DFT (PBE) predicts that bromine at the sulfur position (Br_{S}) in stannite copper manganese tin sulfide (with 25% bromine) has a density of states within about 0.4 eV of the Fermi level of 0.286 states/eV per atom, a spin polarisation near the Fermi level of 43.44 %, a net spin moment of the cell of 4.106 μB and a largest spin moment on one atom of 3.764 μB.
vdW-DF-cx predicts that PdPtGeSi (Pmn21, no. 31) has a density of states within about 0.4 eV of the Fermi level of 0.253 states/eV per atom.
DFT (PBEsol) predicts that AgPtCu (P3m1) has a density of states within about 0.4 eV of the Fermi level of 0.372 states/eV per atom.
DFT-LDA predicts that boron at the carbon position (B_{C}) in zirconium carbosulfide MAX phase (1 out of 8) has a density of states within about 0.4 eV of the Fermi level of 0.211 states/eV per atom.
r2SCAN meta-GGA predicts that gold at the copper position (Au_{Cu}) in NiCuAl3 (P-3m1, no. 164) (1 out of 6) has a density of states within about 0.4 eV of the Fermi level of 0.192 states/eV per atom.
DFT (PBE) predicts that LuYIr6B2C2 (P-6m2) has a density of states within about 0.4 eV of the Fermi level of 0.380 states/eV per atom.
TPSS predicts that TaWMoN3 (P3m1) has a density of states within about 0.4 eV of the Fermi level of 0.489 states/eV per atom.
r2SCAN meta-GGA gives a neutral selenium vacancy (V_{Se}) in ThGeSe (I4/mmm, no. 139) (30-atom host supercell) (remark: doubtful) a density of states within about 0.4 eV of the Fermi level of 0.260 states/eV per atom.
r2SCAN meta-GGA gives C substituting for N in TaMoN2 (P-3m1) (5.56% C) a density of states within about 0.4 eV of the Fermi level of 0.360 states/eV per atom.
PBEsol+D3 gives a neutral Ga-on-N antisite (site 3 of 4) in Ga3N2P (P3m1) (36-atom cell) (remark: doubtful) a density of states within about 0.4 eV of the Fermi level of 0.190 states/eV per atom.
GFN1-xTB (tight binding) gives Nb5TeSeS2 (Cm, no. 8) a density of states within about 0.4 eV of the Fermi level of 1.528 states/eV per atom and a highest zone-centre vibration of the computed cell of 274.1 cm⁻¹.
DFT (PBEsol) predicts that sulfur at the nitrogen position (S_{N}) in TaZrCN (P4/mmm, no. 123) (1 out of 8) has a density of states within about 0.4 eV of the Fermi level of 0.324 states/eV per atom.
DFT (PBEsol) gives RbNa (Pm-3m) a density of states within about 0.4 eV of the Fermi level of 0.631 states/eV per atom, a Drude plasma energy (mean over directions) of 3.386 eV and a resistivity times mean free path, ρλ (mean over directions) of 28.73 10⁻¹⁶ Ω m².
MS2 gives an ultrathin sheet of Hf2TaNbSe8 a density of states within about 0.4 eV of the Fermi level of 0.404 states/eV per atom.
DFT (PBEsol) gives antimony at the silicon position (Sb_{Si}) in NbTi3Si2Ge2 (Pmmm, no. 47) (with 25% antimony) a density of states within about 0.4 eV of the Fermi level of 0.580 states/eV per atom.
r2SCAN meta-GGA predicts that tungsten at the titanium position (W_{Ti}) in C49 titanium disilicide (Cmcm, no. 63) (with 25% tungsten) has a density of states within about 0.4 eV of the Fermi level of 0.367 states/eV per atom.
revPBE predicts that gold at the nickel position (Au_{Ni}) (next to 12 Ni) in Ni7Pt (Fm-3m, no. 225) (with 14.3% gold) has a density of states within about 0.4 eV of the Fermi level of 1.496 states/eV per atom, a spin polarisation near the Fermi level of -64.94 %, a net spin moment of the cell of 4.051 μB and a largest spin moment on one atom of 0.622 μB.
DFT-LDA gives Si4Ge3C (P-43m, no. 215) a density of states within about 0.4 eV of the Fermi level of 0.078 states/eV per atom and an energy of mixing from SiGe and SiC in the F-43m structure of 265.3 meV/atom.
r2SCAN meta-GGA predicts that phosphorus at the germanium position (P_{Ge}) (site 1 of 3) in Pb2Si3Ge5 (I-4m2, no. 119) (with 20% phosphorus) has a density of states within about 0.4 eV of the Fermi level of 0.235 states/eV per atom.
DFT (PBE) predicts that CoAl (cobalt aluminide) (P63/mmc, no. 194) has a density of states within about 0.4 eV of the Fermi level of 0.857 states/eV per atom, a spin polarisation near the Fermi level of -29.73 % and a largest spin moment on one atom of 0.627 μB.
DFT (PBE) predicts that lead at the titanium position (Pb_{Ti}) in a sheet of TiCl3 (titanium(III) chloride) (with 25% lead) (remark: doubtful) has a density of states within about 0.4 eV of the Fermi level of 0.448 states/eV per atom and a spin polarisation near the Fermi level of 88.56 %.
DFT (PBEsol) predicts that a neutral hafnium vacancy (V_{Hf}) in HfZrGe2S2 (P4mm, no. 99) (24-atom host supercell) has a density of states within about 0.4 eV of the Fermi level of 0.222 states/eV per atom.
r2SCAN meta-GGA gives V substituting for Nb in TaNb2Co3 (P4/mmm) (1 in 8) a density of states within about 0.4 eV of the Fermi level of 0.491 states/eV per atom, a spin polarisation near the Fermi level of 46.38 %, a net spin moment of the cell of 22.31 μB and a largest spin moment on one atom of 1.678 μB.
optB88-vdW predicts that sulfur at the carbon position (S_{C}) (site 2 of 2) in Ta3Nb3C2N (P3, no. 143) (with 25% sulfur) has a density of states within about 0.4 eV of the Fermi level of 0.371 states/eV per atom.